[DFT-PBEsol] tetragonal LuO4Ta in P-4m2: hole mass (harmonic mean over directions) = 1.424 m_e
[DFT-PBEsol] trigonal Cd2SeTe2Zn in P3m1 (remark: doubtful: the gap is so narrow that the bands may be inverted): hole mass (harmonic mean over directions) = 0.158 m_e
[RPBE] arsenopyrite (AsFeS) (remark: doubtful): hole mass (harmonic mean over directions) = 1.782 m_e
[DFT-PBE] cubic F6NaSb in Fm-3m, +1.6% uniaxial strain along [110] (remark: doubtful): hole mass (harmonic mean over directions) = 5.336 m_e
[DFT-PBEsol] orthorhombic Ge2Mg3O7 in Cmc2_1: hole mass (harmonic mean over directions) = 3.917 m_e
[DFT-PBE] Ga5InN6 in P3m1, -1% biaxial strain in the (0001) plane: hole mass (harmonic mean over directions) = 0.486 m_e, energy relative to the unstrained cell = 2.842 meV/atom, mean in-plane stress, positive in tension = -3.699 GPa
[DFT-PBEsol] orthorhombic HfO8SiZr2 in C222 (remark: doubtful): hole mass (harmonic mean over directions) = 3.273 m_e
[GFN1-xTB (tight binding)] hexagonal ordered W0.25Mo0.75S2 in P-6m2, -1.5% uniaxial strain along [11-20] (remark: doubtful: it relaxed to a cell whose proportions differ from the given one's by over 8%): hole mass (harmonic mean over directions) = 0.881 m_e, energy relative to the unstrained cell = 1.960 meV/atom, uniaxial stress, positive in tension = -2.420 GPa
[DFT-PBEsol] tetragonal O6SnSr2Zr in P4/mmm (remark: doubtful): hole mass (harmonic mean over directions) = 1.158 m_e
[DFT-PBE] PbSnF2Cl2 in P4mm: hole mass (harmonic mean over directions) = 1.218 m_e
[DFT-PBEsol] monoclinic ordered Hf0.5Ti0.5GeO4 in Pm, +1.6% uniaxial strain along [010] (remark: doubtful): hole mass (harmonic mean over directions) = 3.528 m_e
[DFT-r2SCAN] rhombohedral La3O6Sc in R3 (remark: doubtful): hole mass (harmonic mean over directions) = 2.304 m_e
[WC] hexagonal AgF3Li2 in P6_3/mcm (remark: doubtful): hole mass (harmonic mean over directions) = 1.248 m_e
[GLLB-SC] rhombohedral ordered Cd0.5Zn0.5SiS3 in R3, +3.38% shear strain between [11-20] and [1-100]: hole mass (harmonic mean over directions) = 0.587 m_e
[DFT-PBEsol] cubic C4Sn3Zr in P-43m, +1% uniaxial strain along [001] (remark: doubtful): hole mass (harmonic mean over directions) = 0.713 m_e
[DFT (LDA)] monoclinic ordered Mg0.75Zn0.25S in C2/m (remark: doubtful): hole mass (harmonic mean over directions) = 0.710 m_e